{"compound": "Cs2Mn3ScF12", "space_group": "No. 166", "method": "r2SCAN+U", "nearest neighbours (Mn–F) [Å]": 2.00, "nearest neighbours (Sc–F) [Å]": 2.01, "nearest neighbours (Cs–F) [Å]": 3.27}
{"compound": "Ca2AgAl", "space_group": "P21/m", "method": "r2SCAN", "mean Bader basin volume (Ca) [Å³]": 16.9, "mean Bader basin volume (Ag) [Å³]": 40.9, "mean Bader basin volume (Al) [Å³]": 37.0}